Computed values

Formula, System, Theory, Remark, Hf 4f7/2 binding energy shift relative to the substrate peak [eV], Initial-state component of the Hf 4f7/2 binding energy shift with respect to the substrate line [eV], Hf 4f7/2 final-state shift vs. the substrate line [eV]
surface-hydroxylated m-HfO2(001) (7.6 OH_br/nm²), "Hf atom (in C8H25HfN4; bonded to 4 N, and to 2 O of the surface) of reacted Hf(NMe2)4 (turned into C8H25HfN4 (with H from the slab, on Hf and O)), coverage 0.95 × 10¹⁴ cm⁻²", r2SCAN ΔSCF on r2SCAN+rVV10 geometries, "its lab check passed, but had no case like this; other products may be lower; less sure for a transition metal in a compound", -0.30, -0.30, 0.00